Computed values

- CoSc5 in C2/m: DFT-PBEsol calculated bandgap 0.00 eV